Formula	Symmetry	System	Functional	Remark	Result
Dy3Os	Pnma	-	r2SCAN meta-GGA	-	electric field gradient (EFG) Vzz at osmium nuclei 14.0 ×10²¹ V/m²; Os quadrupolar asymmetry parameter ηQ 0.08; magnitude of the Os quadrupole coupling constant 292 MHz; highest Os NQR frequency 146 MHz
Cs2LiCrH6	P-3m1	-	r2SCAN + SOC	-	chromium orbital moment m_orb for S ∥ a -0.016 Bohr magnetons; Cr orbital moment for magnetization along [0.50 1 0.08] -0.016 Bohr magnetons
Sr2YSbO6	P21/c	W on Sb's site, in the growth that favours it most	r2SCAN with HSE06 band edges	further charges may be stable	formation energy E_f of the defect with charge +1 for a Fermi level at the top of the valence band -3.34 eV; formation energy E_f of the defect with charge 0 for a Fermi level at the top of the valence band 0.97 eV; formation energy E_f of the defect with charge -1 for a Fermi level at the top of the valence band 5.83 eV
Cr4AcSe8	R-3m, No. 166	-	r2SCAN + SOC	-	MAE/V -2.18 MJ/m³; magnetic anisotropy ΔE -1.1 meV per magnetic atom
a-As–Te–Se (17 at.% As, 28 at.% Te and 55 at.% Se)	-	-	r2SCAN with HSE06's shift	-	calculated optical gap E_opt from Tauc extrapolation 1.165 eV; n at 1550 nm 3.144
V4NiRh4	I4/mmm	-	r2SCAN + SOC	-	MAE/V 0.19 MJ/m³; magnetic anisotropy ΔE 0.035 meV per magnetic atom
AuYBaSi3	Fmmm, No. 69	gold-197 Mössbauer spectra	r2SCAN meta-GGA	-	quadrupole splitting ΔEQ of Au 3.29 mm/s; electric field gradient (EFG) Vzz at gold nuclei 29.7 ×10²¹ V/m²; Au quadrupolar asymmetry parameter ηQ 0.52
Zn9Au4La	I4/mcm, No. 140	-	r2SCAN meta-GGA	-	electric field gradient (EFG) Vzz at gold nuclei -8.00 ×10²¹ V/m²; Au quadrupolar asymmetry parameter ηQ 0.98; magnitude of the Au quadrupole coupling constant 106 MHz; highest Au NQR frequency 60.9 MHz
monoclinic tungstic oxide	P21/c, No. 14	Ta_W center, Wyckoff site 4e at 0.03, 0.03, 0.28, growth conditions giving the lowest defect formation energy	r2SCAN with HSE06 band edges	-	formation energy with the Fermi level at midgap 1.20 eV
MgGeP2 (101)/AgGaSe2 (101), fit 3	-	-	r2SCAN+rVV10	-	work of separation 0.91 J m⁻²; dipole at the interface -0.54 eV
wurtzite indium(III) nitride	P63mc, No. 186	v_In center	HSE06 hybrid DFT	-	double donor level (+2/+1) above Ev 0.56 eV; double donor level (+2/+1) below Ec 0.11 eV; donor level (+1/0) above Ev 0.67 eV; donor level (+1/0) below Ec 0.00 eV
barium cyanate	R-3c, No. 167	mobile electrons	r2SCAN + SOC	-	maximum power factor per unit relaxation time (PF/τ) at 300 K 8.6 ×10¹⁰ W/(m K² s); maximum power factor per unit relaxation time (PF/τ) at 600 K 12 ×10¹⁰ W/(m K² s); maximum power factor per unit relaxation time (PF/τ) at 900 K 13 ×10¹⁰ W/(m K² s)
IrPdTe3	Cmc21, No. 36	-	r2SCAN meta-GGA	-	electric field gradient (EFG) Vzz at iridium nuclei -5.66 ×10²¹ V/m²; Ir quadrupolar asymmetry parameter ηQ 0.84
NpAu2Br6	C2/c, No. 15	-	r2SCAN+rVV10	-	electric field gradient (EFG) Vzz at gold nuclei -31.4 ×10²¹ V/m²; Au quadrupolar asymmetry parameter ηQ 0.37; magnitude of the Au quadrupole coupling constant 415 MHz; highest Au NQR frequency 212 MHz
AuPdNiMn	I-4m2, No. 119	gold-197 Mössbauer spectra	r2SCAN meta-GGA	-	quadrupole splitting ΔEQ of Au 0.56 mm/s; electric field gradient (EFG) Vzz at gold nuclei 5.24 ×10²¹ V/m²; Au quadrupolar asymmetry parameter ηQ 0.00
AgAu	Pmmn	-	r2SCAN meta-GGA	-	electric field gradient (EFG) Vzz at gold nuclei 4.86 ×10²¹ V/m²; Au quadrupolar asymmetry parameter ηQ 0.65; magnitude of the Au quadrupole coupling constant 64.2 MHz; highest Au NQR frequency 34.3 MHz
Rb2CdSe2O6	R-3m, No. 166	v_Cd center, at the allowed chemical potentials that minimize its formation energy	r2SCAN with HSE06 band edges	further charges may be stable	formation energy E_f of the defect with charge +4 for a Fermi level at the top of the valence band 3.85 eV
Ni6CoTa	P4/mmm, No. 123	-	r2SCAN + SOC	-	MAE/V -0.70 MJ/m³; magnetic anisotropy ΔE -0.39 meV per magnetic atom
amorphous antimony-selenium (25 at.% Sb and 75 at.% Se)	-	-	r2SCAN+rVV10	-	Born effective charge averaged over Sb atoms 2.73 e; Born effective charge averaged over Se atoms -0.91 e
ZnNi2IrO6	R3	-	r2SCAN+U	-	magnitude of the Ir quadrupole coupling constant 104 MHz; highest Ir NQR frequency 51.8 MHz
AuPt2RhBa6	R3, No. 146	gold-197 Mössbauer spectra	r2SCAN meta-GGA	-	quadrupole splitting ΔEQ of Au -0.77 mm/s; electric field gradient (EFG) Vzz at gold nuclei -7.26 ×10²¹ V/m²; Au quadrupolar asymmetry parameter ηQ 0.00
MnAg2TeO6	R3, No. 146	T/K = 300	r2SCAN+U	-	κph ∥ a 2.7 W m⁻¹ K⁻¹; κph ∥ b 2.7 W m⁻¹ K⁻¹; c-axis lattice thermal conductivity 1.0 W m⁻¹ K⁻¹
CaO2	I4/mmm	electrons	HSE06 + SOC	-	maximum power factor per unit relaxation time (PF/τ) for Seebeck magnitudes ≥ 100 μV/K at 300 K 9.2 ×10¹⁰ W/(m K² s)
Pt4Fe3Nb2	C2/m, No. 12	-	r2SCAN + SOC	-	MAE/V 1.00 MJ/m³; magnetic anisotropy ΔE 0.28 meV per magnetic atom; μ₀H_K 3.5 T; magnetic hardness parameter √(K/(μ₀M_s²)) 1.55; theoretical limit of the magnetic energy product (BH)_max 103 kJ/m³